Within PBE, cubic O3 Pb1 Ti1 (Pm-3m) (on the lattice of PbSnO3) (remark: doubtful) is found to have an electron band mass of 0.77 m₀.
Within PBEsol, tetragonal Ca1 O6 Pb1 Ti2 (P4/mmm) (on the lattice of CaPbHf2O6) (remark: doubtful) is found to have an electron band mass of 0.69 m₀.
TiSi3O8 (P-4m2) (on the lattice of GeSi3O8) was studied in r2SCAN (remark: doubtful), where its electron band mass equals 2.19 m₀.
Y2ZnO4 (R3m) (-3% biaxial strain in the (11-20) plane) was studied in revPBE, where its electron band mass equals 0.42 m₀.
HfZrTi2O8 (Pm) was studied in PBE, where its electron band mass equals 1.05 m₀.
cubic Al4 P1 Sb3 (P-43m) (+3% uniaxial strain along [111], other dimensions held) was studied in GLLB-SC, where its electron band mass equals 0.23 m₀.
trigonal C8 Ge1 Si7 (P3m1) (+2% uniaxial strain along [0001]) was studied in GFN1-xTB (tight binding), where its electron band mass equals 0.60 m₀.
rhombohedral Pb1 Te2 Zn1 (R3m) was studied in AM05, where its electron band mass equals 0.41 m₀.
Within PW91, orthorhombic As1 Mg3 P1 (Pmm2) (remark: doubtful) is found to have an electron band mass of 0.18 m₀.
tetragonal Ge1 Hf1 O4 (I41/a) was studied in PBE (remark: doubtful), where its electron band mass equals 0.72 m₀.
Within r2SCAN, trigonal Mo2 Se3 Te1 (P3m1) (-0.75% biaxial strain in the (0001) plane) is found to have an electron band mass of 0.50 m₀.
rhombohedral B1 Be2 F2 O3 Rb1 (R32) was studied in PBE, where its electron band mass equals 0.56 m₀.
orthorhombic Nb1 O6 Pb2 Sb1 (Amm2) (+0.8% biaxial strain in the (001) plane) was studied in PBE, where its electron band mass equals 0.56 m₀.
Within PBE, GdFeO3-type BaZrS3 (-1.5% biaxial strain in the (010) plane) is found to have an electron band mass of 0.27 m₀.
Within PBEsol, tetragonal Br1 Cs1 F1 (I4/mmm) is found to have an electron band mass of 1.30 m₀.
Within optB88-vdW, tetragonal Mg1 O2 Zn1 (P-4m2) (+2.4% biaxial strain in the (001) plane, other dimensions held) is found to have an electron band mass of 0.25 m₀.
rhombohedral C2 Cd1 Hg1 O6 (R-3) was studied in revPBE, where its electron band mass equals 0.60 m₀.
Ge2Si3 (Cm) (at 3 GPa) was studied in PBE, where its electron band mass equals 0.24 m₀.
Within SCAN, tetragonal Mg1 O3 Ti1 (P4mm) (at 5 GPa) (remark: doubtful) is found to have an electron band mass of 0.92 m₀.
monoclinic Ag1 Cu5 I6 (Pm) (+1.5% uniaxial strain along [010], other dimensions held) was studied in PBE+D3+SOC, where its electron band mass equals 0.16 m₀.
10H-ZnS (at 3 GPa) was studied in r2SCAN+D3(BJ)-ATM, where its electron band mass equals 0.20 m₀. Experimentally, ZnS (phase not stated) at ambient pressure has an electron mass of 0.28 m_e (300 K).
Within PBEsol, cubic Hf1 O6 Pb2 Ti1 (Fm-3m) (-1.2% uniaxial strain along [110]) (remark: doubtful) is found to have an electron band mass of 0.76 m₀.
SnPbZrTiO6 (Imm2) (-2.4% biaxial strain in the (001) plane) was studied in PBEsol (remark: doubtful: the cell isn't fully relaxed), where its electron band mass equals 1.00 m₀.
BaCaTi2O6 (P4/mmm) (+0.5% biaxial strain in the (001) plane) was studied in PBEsol, where its electron band mass equals 0.56 m₀.
Within r2SCAN, NaBaHfBiO6 (P4/nmm) (remark: doubtful) is found to have an electron band mass of 0.39 m₀.
Within PBEsol+D3, hexagonal Ga4 S1 Se3 (P-6m2) is found to have an electron band mass of 0.15 m₀.
Within r2SCAN, rhombohedral Ge1 Sb1 Sc1 Te4 (R3m) (remark: doubtful: the gap is so narrow that the bands may be inverted) is found to have an electron band mass of 0.21 m₀.
monoclinic In1 N6 Sc4 Y1 (Cm) was studied in r2SCAN+rVV10, where its electron band mass equals 0.32 m₀.
Within r2SCAN, monoclinic Ge2 O6 Sn1 (C2) (-2.4% biaxial strain in the (001) plane) is found to have an electron band mass of 0.39 m₀.
Within optB88-vdW, tetragonal Cl2 Cu1 Li1 (P4/mmm) is found to have an electron band mass of 0.30 m₀.
Within PBE, GeSi4 (R3m) is found to have an electron band mass of 0.26 m₀.
Within PBEsol, Ge3N4 (I-43d) (+2.4% uniaxial strain along [110]) is found to have an electron band mass of 0.20 m₀.